{"formula": "Zr11Y", "sg": "P6/mmm", "case": "substitutional dysprosium impurity at the yttrium site (Dy_Y), 1 in 4", "xc": "PBEsol", "remark": "doubtful", "substitutional energy [eV]": 0.02}
{"formula": "BiIrTh (110) surface", "sg": "F-43m", "case": "4.8 Å film", "xc": "PBEsol", "E_surf [J/m^2]": 1.06}
{"formula": "BiCuSF2 (110) surface", "sg": "Cmcm", "case": "3.7 Å film", "xc": "r2SCAN+SOC", "remark": "doubtful: it includes the strain energy of another functional's geometry", "E_surf [J/m^2]": 0.19}
{"formula": "GaIn4P4As", "sg": "I-4m2", "xc": "WC", "calculated largest gap near EF [eV]": 0.490, "calculated E_LUMO − E_HOMO [eV]": 0.490}
{"formula": "sodium aurate (NaAuO2)", "sg": "Cmcm", "case": "(100) face, 7.2 Å film", "xc": "HSE06", "electron affinity [eV]": 3.00}
{"formula": "CuAg2FrTeS", "sg": "Cm", "xc": "HSE06", "mixing energy relative to FrAg2CuTe2 and FrAg2CuS2 in the C2/m structure [meV atom⁻¹]": 6.889}
{"formula": "AgBa8As5", "sg": "I-4", "case": "neutral antisite silver on the arsenic sublattice (Ag_As) (site 2 of 2), 28-atom cell", "xc": "MS0", "total magnetic moment per cell [μB]": 1.999, "largest local magnetic moment (spin contribution) [μB]": 0.034}
{"formula": "Ba2Pd6GaAl", "sg": "R-3", "case": "(11-20) surface, 10.0 Å film", "xc": "PBEsol", "E_surf [J/m^2]": 1.15}
{"formula": "AlCuTi4", "sg": "P4/mmm", "case": "neutral antisite aluminum on the copper sublattice (Al_Cu), 24-atom cell, from the pure elements", "xc": "MACE-MPA-0 (machine-learned potential)", "ΔEf [eV]": -0.35}
{"formula": "Zn2Pt7Ca3", "sg": "C2/m", "xc": "HSE12", "near-Fermi-level density of states (DOS, window half-width ≈ 0.4 eV) [states/eV per atom]": 0.349}
{"formula": "TaTiO4", "sg": "Cmm2", "case": "substitutional platinum impurity at the titanium site (Pt_Ti) (site 2 of 3), 1 in 6", "xc": "BEEF-vdW", "remark": "doubtful: it includes the strain energy of another functional's geometry", "substitutional energy [eV]": 6.32}
{"formula": "Zn3MgSr4", "sg": "Pmm2", "case": "substitutional yttrium impurity at the strontium site (Y_Sr) (next to 2 Mg and 5 Zn), 1 in 16", "xc": "PBEsol", "substitutional energy [eV]": 0.21}
{"formula": "LiNbO3-type ZnSnO3", "sg": "R3c", "case": "Zr substituting for Sn, 1 in 8", "xc": "SevenNet-l3i5 (machine-learned potential)", "substitutional energy [eV]": -4.89}
{"formula": "Sc3C2Sb", "sg": "P6_3/mmc", "case": "substitutional tungsten impurity at the scandium site (W_Sc) (3-fold site), 1 in 18", "xc": "HSE06", "remark": "doubtful: the cells may differ in a second way, such as a distortion that only some of them made, so their differences needn't come from the stated change", "near-Fermi-level density of states (DOS, window half-width ≈ 0.4 eV) [states/eV per atom]": 0.227}
{"formula": "Sr3RuC4", "sg": "C2/m", "case": "(010) surface, 5.6 Å film", "xc": "r2SCAN", "E_surf [J/m^2]": 1.17}
{"formula": "Ga7P6As", "sg": "R3", "case": "substitutional sulfur impurity at the phosphorus site (S_P) (site 1 of 2), 1 in 12", "xc": "HSE06", "calculated largest gap near EF [eV]": 2.158, "calculated E_LUMO − E_HOMO [eV]": 0.000}
{"formula": "Cr3Ca2O8", "sg": "C2/m", "case": "neutral antisite chromium on the calcium sublattice (Cr_Ca), 26-atom cell", "xc": "r2SCAN", "average nearest-neighbor outward relaxation at the defect site [Å]": -0.160, "maximum host-atom displacement [Å]": 0.279}
{"formula": "CsLiTeBr6", "sg": "P312", "xc": "AM05", "E_form [eV/atom]": -1.03}
{"formula": "lanthanum diselenide (LaSe2)", "sg": "C2/m", "xc": "r2SCAN", "unit-cell parameter a [Å]": 8.388, "unit-cell parameter b [Å]": 5.398, "c lattice constant [Å]": 7.998}
{"formula": "Al2HfMg", "sg": "P4/mmm", "case": "neutral magnesium vacancy defect (Vac_Mg), 32-atom cell, from the pure elements", "xc": "mBEEF", "remark": "doubtful: it includes the strain energy of another functional's geometry", "ΔEf [eV]": 1.30}
{"formula": "Zr2Ni12Si7", "sg": "P-3", "xc": "HSE06", "near-Fermi-level density of states (DOS, window half-width ≈ 0.4 eV) [states/eV per atom]": 0.349}
{"formula": "AlCu3Nb2 (10-10) surface", "sg": "P6_3/mmc", "case": "12.8 Å film", "xc": "HSE06", "magnetization M [Bohr magnetons per atom]": 0.13}
{"formula": "ZrYN2", "sg": "P4/mmm", "xc": "r2SCAN+SOC", "near-Fermi-level density of states (DOS, window half-width ≈ 0.4 eV) [states/eV per atom]": 0.232}
{"formula": "gallium selenide (GaSe)", "case": "substitutional sulfur impurity at the selenium site (S_Se) (site 1 of 3) in a sheet, 1 in 18", "xc": "BLYP+D3(BJ)", "remark": "doubtful: it includes the strain energy of another functional's geometry", "substitutional energy [eV]": -0.43}